bare α-Al2O3(0001), surface O atom (bonded to 3 Al, and to Zr of the adsorbate; 0.1 Å below the adsorbate-free surface's top heavy atom; one of 3 alike) beside intact adsorbed Zr(NMe2)4, coverage 0.73 per nm² by r2SCAN on r2SCAN+rVV10 geometries -> Bader charge of O (ground state) -1.62 e, Bader charge of O (with the core hole, counting its charge) -0.94 e, range of the initial-state O 1s shifts over the like atoms (highest less lowest) 0.10 eV